r2SCAN molecular dynamics run on β-Si3N4(0001) carrying 6.0 nm⁻² F and 6.0 nm⁻² NH, recoil ejection of H from the surface, kick 25° from the outward normal at a random open azimuth to the H atom, which has 1 H-N bond to the surface and lies 0.45 Å below the highest atom, 1.50 nm² cell at 0 K, one trajectory after a recoil of 5.845 eV finished: increase in potential energy at t = 2.02 fs = 2.18 eV, increase in potential energy at t = 5.49 fs = 4.54 eV, increase in potential energy at t = 42.12 fs = 5.31 eV, increase in potential energy at t = 49.06 fs = 5.12 eV, increase in potential energy at t = 54.45 fs = 5.07 eV, increase in potential energy at t = 60.73 fs = 5.12 eV
RPBE run on OH on pristine WC(0001) with an outermost W layer, coverage 1.14 per nm², reacted: split into O (on W) and H (on W), 1 O-H bond opened (remark: the same calculation in r2SCAN+rVV10 missed its lab check; other products may be lower) finished: reaction energy for chemisorption from the gas, with reaction at the surface (negative = exothermic) = -5.09 eV